Hf₃Ni₄Bi₂Sb₂ in I4̄2m was studied in DFT-r2SCAN, where its energy separation ΔE to the next valence band equals 0.00 eV.
Within DFT-r2SCAN, BaSrSn in F-43m is found to have an energy separation ΔE to the next valence band of 0.00 eV.
Within DFT-r2SCAN, Nb₄Pt₅Ge₅ in I4̄ is found to have an energy separation ΔE to the next valence band of 0.07 eV.
Y₂TeO₆ in P2₁/c was studied in DFT-r2SCAN, where its energy separation ΔE to the next valence band equals 0.00 eV.
C₁₃H₁₄O₇ in C2/c was studied in r2SCAN+rVV10, where its energy separation ΔE to the next valence band equals 0.00 eV.
LaHBrCl in R3m was studied in r2SCAN+rVV10, where its energy separation ΔE to the next valence band equals 0.56 eV.
C₁₆H₁₅NO₃ in P1̄ was studied in r2SCAN+rVV10, where its energy separation ΔE to the next valence band equals 0.00 eV.
K₃OCl in Pnma was studied in r2SCAN+rVV10, where its energy separation ΔE to the next valence band equals 0.00 eV.
Rb2AgMgCl5 in Cmc21 was studied in r2SCAN+rVV10, where its energy separation ΔE to the next valence band equals 0.00 eV.
Within r2SCAN+rVV10, C₄H₅NO₂S₂ in P2₁2₁2₁ is found to have an energy separation ΔE to the next valence band of 0.11 eV.
Within DFT-r2SCAN, YAuO₂ in P6₃/mmc is found to have an energy separation ΔE to the next valence band of 0.00 eV.
Within r2SCAN+rVV10, Ba₄As₂ICl in P2/m is found to have an energy separation ΔE to the next valence band of 0.02 eV.
Within DFT-r2SCAN, Li2MgZnCl6 in R3 is found to have an energy separation ΔE to the next valence band of 0.00 eV.
Within r2SCAN+rVV10, Tl₃ErI₆ in C2 is found to have an energy separation ΔE to the next valence band of 0.36 eV.
Within DFT-r2SCAN, CsCdP₃O₉ in Pnma is found to have an energy separation ΔE to the next valence band of 0.00 eV.
InZrTaO₆ in P3̄1c was studied in DFT-r2SCAN, where its energy separation ΔE to the next valence band equals 0.00 eV.
Within DFT-r2SCAN, Tl₂BaCr₂O₈ in R3̄m is found to have an energy separation ΔE to the next valence band of 0.57 eV.
Within r2SCAN+rVV10, C₁₃H₈Br₂ClN₃O₂ in P1̄ is found to have an energy separation ΔE to the next valence band of 0.01 eV.
Sr3CaTc2N6 in P-3m1 was studied in DFT-r2SCAN, where its energy separation ΔE to the next valence band equals 0.66 eV.
Within DFT-r2SCAN, SrAg(HF₂)F₄ in P1̄ is found to have an energy separation ΔE to the next valence band of 0.12 eV.
Sr₂ZrTe₄ in Pbam was studied in r2SCAN+rVV10, where its energy separation ΔE to the next valence band equals 0.30 eV.
Fr2TlYI6 in Fm-3m was studied in r2SCAN+rVV10, where its energy separation ΔE to the next valence band equals 0.43 eV.
C₁₂H₁₄I₂N₂O₈ in P1̄ was studied in r2SCAN+rVV10, where its energy separation ΔE to the next valence band equals 0.00 eV.
Tl₃IF₂ in P2₁/m was studied in r2SCAN+rVV10, where its energy separation ΔE to the next valence band equals 0.00 eV.